DFT results

Task: estimate the r2SCAN result for Ca₂ScPt₃Si₄ [P4̄m2, No. 115].
Answer: heat of formation -0.94 eV per atom